First-principles data

We ran DFT (r2SCAN) on the (0001) surface plane of iron cobalt gallium silicide Fe$_2$Co$_4$GaSi [R$\bar{3}$m] and found that its work function is 4.59 eV.
When the (11$\bar{2}$1) surface plane of LiTi$_2$Ir$_3$ intermetallic [P$\bar{3}$m1] is calculated with DFT (r2SCAN), the work function is 3.88 eV.